[HSE06-D3(BJ)//r2SCAN+rVV10] clean Si(001)-2×1, with its top layer of As, neutral In atom on Si's site, 2.36 nm² cell (remark: r2SCAN+rVV10 missed its lab check; includes a rearrangement of the surface): E_seg(9→3), site below a dimer row, negative = favourable = 0.28 eV
[rev-vdW-DF2//r2SCAN+rVV10] H-covered 3C-SiC(001) 2×1 surface, neutral B atom on Si's site, 1.52 nm² cell (remark: r2SCAN+rVV10 missed its lab check; a carrier lies partly on the slab's underside; includes a rearrangement of the surface; may include the trapping of the dopant's carrier): E_seg(9→3), site below a dimer row, negative = favourable = 0.10 eV